First-principles data

| Crystal | Symmetry | System | Functional | Remark | Surface energy [J/m2] |
|---|---|---|---|---|---|
| ordered In0.5Al0.5N(11-20) surface | P3m1 | 6.6 Å film | PET-MAD-S 1.6 (machine-learned potential) | - | 1.52 |
| ordered Hf0.4Zr0.2Ti0.4N(110) surface | I4/mmm | 4.4 Å film | DFT (PBEsol) | - | 1.63 |
| WC-type niobium nitride(11-20) surface | - | 8.8 Å film | DFT (PBE) | doubtful: it includes the strain energy of another functional's geometry | 2.97 |
| Hf2N2O(001) surface | C2/c | 7.2 Å film | DFT (r2SCAN) | - | 1.51 |